DFT results

* monoclinic CsRbBi2F8 (space group P2/m): SevenNet-0 (machine-learned potential) (remark: doubtful: the cell and its end members may not have kept one structure) ΔE_mix vs. R-3m RbBiF4 and R-3m CsBiF4 1.289 meV per atom